crystal	space group	theory	shear modulus [GPa]	modulus of elasticity [GPa]	Poisson's ratio	ρ_calc [g/cm^3]	B [GPa]	universal elastic anisotropy (A_U)
SnHfAg2	P4/mmm, no. 123	r2SCAN	38.0	102	0.34	10.8	104	2.2
BiSr4AsO	I4mm, no. 107	r2SCAN+rVV10	30.4	74.3	0.22	5.23	44.4	0.07
Ba5P2OSe	Cmc21	r2SCAN+rVV10	15.9	40.4	0.27	4.87	27.3	0.80
Y5Si2Sb2	Cmce, no. 64	r2SCAN+rVV10	39.0	97.5	0.25	5.32	64.3	0.73